A 2D slab of S1 Se3 Ti2 was studied in rev-vdW-DF2, where its density of states within about 0.2 eV of the Fermi level equals 0.258 states/eV per atom.